{"compound": "model SiOCH: methylated a-SiO2, 2.8 Si-CH3 nm⁻², 1.4 OH nm⁻²", "system": "(diethylamino)trimethylsilane adsorbed, 1.45 nm² slab cell, gas phase at 10 Pa", "method": "transition-state theory on ωB97M-V//r2SCAN+rVV10", "remark": "not checked against measurements; one patch of a glass that a learned potential made; the slab may have a lower form", "log10 of the equilibrium fractional coverage by the intact molecule, ignoring reactions (250 °C)": -7.0}
{"compound": "pristine Ru(0001)", "system": "dichlorobis(cyclopentadienyl)hafnium adsorbed on a full inhibitor layer of acetic acid (bound by AcOH → C2H3O2* + ½ H2; 7.6 per nm²), less one molecule per cell,, 1.57 nm² slab cell, gas phase at 10 Pa", "method": "transition-state theory on r2SCAN+rVV10", "remark": "not checked against measurements; with estimated vibrations", "log10 of the equilibrium fractional coverage by the intact molecule, ignoring reactions (250 °C)": -9.9}